Computed values

Q: What does r2SCAN+rVV10 give for Ra₂HOAt in C2/m, #12?
A: The formation energy is -1.81 eV per atom.

Q: What does r2SCAN give for V₄CrRu in Cmmm, #65?
A: The bulk modulus is 238 GPa.